Calculated properties

According to PBEsol ΔSCF on r2SCAN+rVV10 geometries, a C atom (bonded to H and 2 C; one of 3 alike) of intact adsorbed pyridine on amorphous SiO2 with 4.1 F per nm² (coverage 0.69 per nm²) (remark: its lab check passed, but had no case like this; one small patch, and a learned potential made the glass; the surface is metastable, as it has a lower form) has a C 1s core-level binding energy (CLBE, from the surface's pre-adsorption vacuum level, aligned to one measured peak) of 291.68 eV.

According to RPBE ΔSCF on r2SCAN+rVV10 geometries, a C atom (in C12H10Mo; bonded to H and 2 C, and to Ru of the surface) of reacted Mo(C6H6)2 (split into C12H10Mo (on Ru) and 2 × H (on Ru)) on pristine Ru(0001) (coverage 0.99 per nm²) (remark: its lab check passed, but had no case like this; other products may be lower) has a BE(C 1s) relative to the Fermi edge with single-line experimental calibration of 284.34 eV.

At the r2SCAN ΔSCF on r2SCAN+rVV10 geometries level, a C atom (in C4H10Al; bonded to 3 H and C; one of 2 alike) of the adsorbed product of the step O-H* + AlEt3 → O-AlEt2* + C2H6 on OH-terminated m-HfO<sub>2</sub>(-111) (terminal OH: 2.3 nm⁻², bridging OH: 2.3 nm⁻²) (coverage 0.76 per nm²) (remark: its lab check passed, but had no case like this; the product may have lower forms) shows a C 1s core-level binding energy (CLBE, from the surface's pre-adsorption vacuum level, aligned to one measured peak) of 289.53 eV.

At the PBEsol ΔSCF on r2SCAN+rVV10 geometries level, a C atom (bonded to H, 2 C and Ru, and to Mo of the surface; C-C 1.52 to 1.53 Å, C-Ru 2.12 Å, C-surface Mo 2.29 Å; one of 2 alike) of intact adsorbed (benzene)(1,3-cyclohexadiene)ruthenium on pristine Mo(110) (coverage 0.89 per nm²) (remark: its lab check passed, but had no case like this; partly dissociated, with a bond stretched by over 18%) shows a BE(C 1s) relative to the Fermi edge with single-line experimental calibration of 284.42 eV.

At the RPBE ΔSCF on r2SCAN+rVV10 geometries level, a C atom (bonded to 3 H and Ge; one of 4 alike) of gaseous tetramethylgermane (GeMe4) (isolated molecule) shows a C 1s XPS binding energy on the vacuum scale with single-line experimental calibration of 289.73 eV and a carbon 1s core-electron binding energy shift (ΔCEBE) from C bonded to 4 H in gaseous CH<sub>4</sub> of -1.11 eV.

At the PBEsol ΔSCF on r2SCAN+rVV10 geometries level, a C atom (bonded to 3 H and C) of intact adsorbed BuSH on pristine Rh(111) (coverage 1.01 per nm²) (remark: its lab check passed, but had no case like this; at best metastable, as a reacted form is lower) shows a BE(C 1s) relative to the Fermi edge with single-line experimental calibration of 284.25 eV.

According to r2SCAN ΔSCF on r2SCAN+rVV10 geometries, a C atom (bonded to 2 O and C, and to O of the surface) of intact adsorbed CF3COOH on Ir(111)-(2×2)-O (θ = 1/4, fcc sites) (coverage 0.98 per nm²) (remark: its lab check passed, but had no case like this; at best metastable, as a reacted form is lower; a bond of the surface opens) has a BE(C 1s) relative to the Fermi edge with single-line experimental calibration of 287.80 eV.

At the r2SCAN ΔSCF on r2SCAN+rVV10 geometries level, a C atom (bonded to 4 C; C-C 1.51 to 1.54 Å) of gaseous 2,2,6,6-tetramethyl-3,5-heptanedione (enol) (Hthd) (isolated molecule) shows a C 1s XPS binding energy on the vacuum scale with single-line experimental calibration of 290.98 eV, a carbon 1s core-electron binding energy shift (ΔCEBE) from C bonded to 4 H in gaseous CH<sub>4</sub> of 0.14 eV, a C 1s XPS shift due to initial-state effects, relative to C with 4 bonded H neighbors in CH<sub>4</sub> vapor of 1.44 eV and a final-state effect on the C 1s core-electron binding energy shift from C bonded to 4 H in gaseous CH<sub>4</sub> of -1.30 eV.

According to PBEsol ΔSCF on r2SCAN+rVV10 geometries, a C atom (in C3H8N; bonded to 3 H and C) of the adsorbed product of the step Si-H* + Hf(NEtMe)4 → Si-NEtMe* + HfH(NEtMe)3 on Si(100)-(2×1) with the dangling bond of every dimer atom saturated by one H (coverage 0.85 per nm²) (remark: the product may have lower forms) has a C 1s core-level binding energy (CLBE, from the surface's pre-adsorption vacuum level, aligned to one measured peak) of 289.48 eV.

According to r2SCAN ΔSCF on r2SCAN+rVV10 geometries, a C atom (bonded to 3 H and C; one of 3 alike) of intact adsorbed AlEt3 on clean (110)-oriented NiAl surface (coverage 1.08 per nm²) (remark: its lab check passed, but had no case like this; the hole is probably overscreened in this small cell; a charge-transfer final state, so the main line may lie higher) has a BE(C 1s) relative to the Fermi edge with single-line experimental calibration of 284.39 eV.

At the PBEsol ΔSCF on r2SCAN+rVV10 geometries level, a C atom (bonded to 3 H and N; one of 6 alike) of intact adsorbed SiH(NMe2)3 on bare RuAl(110) (coverage 1.00 per nm²) (remark: its lab check passed, but had no case like this; at best metastable, as a reacted form is lower; the hole is probably overscreened in this small cell) shows a BE(C 1s) relative to the Fermi edge with single-line experimental calibration of 285.94 eV.

According to HSE06 ΔSCF on r2SCAN+rVV10 geometries, a C atom (bonded to 3 H and Zn, and to Zn of the surface) of intact adsorbed ZnMe2 on pristine am-InGaZnO<sub>4</sub> surface (coverage 0.86 per nm²) (remark: its lab check passed, but had no case like this; one small patch, and a learned potential made the glass; at best metastable, as a reacted form is lower) has a C 1s core-level binding energy (CLBE, from the surface's pre-adsorption vacuum level, aligned to one measured peak) of 290.33 eV.

At the r2SCAN ΔSCF on r2SCAN+rVV10 geometries level, a C atom (in CH3; bonded to 3 H, and to Si of the surface; one of 3 alike) of reacted InMe3 (split into In (on N) and 3 × CH3 (on Si)) on bare β-Si3N4(0001) (coverage 0.67 per nm²) (remark: its lab check passed, but had no case like this; the surface is metastable, as it has a lower form; other products may be lower) shows a C 1s core-level binding energy (CLBE, from the surface's pre-adsorption vacuum level, aligned to one measured peak) of 289.50 eV.

At the PBEsol ΔSCF on r2SCAN+rVV10 geometries level, a C atom (bonded to 3 H and C; the lower in binding energy of 2 such; one of 4 alike) of gaseous tris(isopropylcyclopentadienyl)lanthanum (La(iPrCp)3) (isolated molecule) (remark: its lab check passed, but lacked some of these elements) shows a C 1s XPS binding energy on the vacuum scale with single-line experimental calibration of 290.17 eV and a carbon 1s core-electron binding energy shift (ΔCEBE) from C bonded to 4 H in gaseous CH<sub>4</sub> of -0.67 eV.

At the RPBE ΔSCF on r2SCAN+rVV10 geometries level, a C atom (bonded to 2 H, N and C; one of 2 alike) of gaseous tetramethylethylenediamine (tmeda) (isolated molecule) shows a C 1s XPS binding energy on the vacuum scale with single-line experimental calibration of 290.92 eV and a carbon 1s core-electron binding energy shift (ΔCEBE) from C bonded to 4 H in gaseous CH<sub>4</sub> of 0.08 eV.

According to r2SCAN ΔSCF on r2SCAN+rVV10 geometries, a C atom (bonded to 3 H and C) of intact adsorbed EtCOOH on amorphous Al2O3 with 7.2 OH per nm² (coverage 0.90 per nm²) (remark: one small patch, and a learned potential made the glass; the surface is metastable, as it has a lower form) has a C 1s core-level binding energy (CLBE, from the surface's pre-adsorption vacuum level, aligned to one measured peak) of 290.56 eV.

According to RPBE ΔSCF on r2SCAN+rVV10 geometries, a C atom (bonded to H, N and C, and to Cu of the surface; one of 2 alike) of intact adsorbed pyridine on pristine Cu(100) (coverage 0.99 per nm²) (remark: its lab check passed, but had no case like this) has a BE(C 1s) relative to the Fermi edge with single-line experimental calibration of 284.86 eV.